With PBE+D3(BJ), we obtain for a freestanding sheet of Hf<sub>3</sub>TiSSe<sub>7</sub> in Cm, #8 (1L) a theoretical direct gap E<sub>g</sub>,dir of 0.374 eV.
Calculations on a neutral indium monovacancy (V<sub>In</sub>) in ordered In<sub>0.5</sub>Ga<sub>0.5</sub>P in R-3m, #166 (28-atom host supercell) with PBEsol yield a D(E) averaged from about 0.4 eV below to about 0.4 eV above E<sub>F</sub> of 0.524 states/eV per atom.
With LDA, we obtain for ordered Sn<sub>0.5</sub>Ge<sub>0.5</sub> in P6<sub>3</sub>mc, #186 a unit cell dimension a of 4.270 Å, a unit-cell edge length c of 7.030 Å, a calculated density of 5.726 g/cm3, an average nearest-neighbor distance of 2.618 Å and a smallest separation between two non-hydrogen atoms of 2.618 Å.
Calculations on neutral hydrogen at an interstitial site (H<sub>i</sub>) in Ba<sub>2</sub>ScTaO<sub>6</sub> in P4/mmm, #123 (30-atom host supercell) with PBE yield a total spin moment m<sub>s</sub> of the cell of 1 μB and a maximum spin magnetic moment on a single atom of 0.333 μB.
Calculations on a GaAl<sub>3</sub>As<sub>3</sub>Sb(010) slab in Cm, #8 (6.1 Å slab) with PBE0@PBE (remark: doubtful: the step to a band edge, which was taken from another method's bands, may not hold here) yield a theoretical direct gap E<sub>g</sub>,dir of 1.484 eV.
With AM05, we obtain for a thin (100)-oriented layer of VO<sub>2</sub> (approximately 9 Å thick) a D(E) averaged from about 0.2 eV below to about 0.2 eV above E<sub>F</sub> of 0.430 states/eV per atom, an electron spin polarization in an energy window around E<sub>F</sub> of 91.19 % and a maximum spin magnetic moment on a single atom of 1.335 μB.
Calculations on yttrium on the magnesium site (Y<sub>Mg</sub>) (site 2 of 3) in ordered Mg<sub>0.375</sub>Zn<sub>0.625</sub>O in Pm, #6 (1 out of 6) with PET-OMat-S (machine-learned potential) yield a substitutional energy of -0.8 eV.
With r²SCAN+D3(BJ), we obtain for a neutral titanium-on-molybdenum antisite defect (Ti<sub>Mo</sub>) in TiMoS<sub>4</sub> in P-6m2, #187 (24-atom host supercell) an average outward displacement of the defect's nearest neighbors of -0.001 Å and a greatest distance moved by any host atom of 0.017 Å.
With PBEsol, we obtain for Ge<sub>2</sub>SiC in P-4m2, #115 a D(E) averaged from about 0.4 eV below to about 0.4 eV above E<sub>F</sub> of 0.096 states/eV per atom.
With r²SCAN, we obtain for neutral copper at an interstitial site (Cu<sub>i</sub>) in Ga<sub>3</sub>AlP<sub>2</sub>Sb<sub>2</sub> in Cm, #8 (32-atom host supercell) a greatest distance moved by any host atom of 0.206 Å.
Calculations on a rocksalt RbF(001) slab in Fm-3m, #225 (8.6 Å slab) with r²SCAN yield an E<sub>surf</sub> of 0.2 J m⁻².
With r²SCAN, we obtain for Ga substituting for Zn in MgZnO2 in Pmc21 (25% Ga) a unit cell dimension a of 3.284 Å, a b-axis lattice constant of 5.635 Å, a unit-cell edge length c of 5.200 Å, a mean dopant-site bond length (CN = 4) of 1.905 Å and a relative variation of the volume per atom of 1.898 %.
Calculations on B2 NiAl in Pm-3m, #221 with PET-OMat-S (machine-learned potential) yield a heat of formation of -0.7 eV/atom. Measurements on it find a formation enthalpy of -118.4 kJ/mol.
Calculations on a tetragonal WO<sub>3</sub>(100) slab in P4/ncc, #130 (8.0 Å slab) with PBE yield an E<sub>vac</sub> − E<sub>VBM</sub> of 8.6 eV.
With PBEsol, we obtain for a CaAgGaSb<sub>2</sub>(11-20) slab in P3m1, #156 (6.8 Å slab) an average nearest-neighbor distance of 2.750 Å, a slab thickness between the outermost nuclei of 5.295 Å and a minimum distance between any two atoms of 2.603 Å.
With PBEsol, we obtain for a NiAg(11-20) slab in P-6m2, #187 (8.1 Å slab) an E<sub>surf</sub> of 1.3 J m⁻².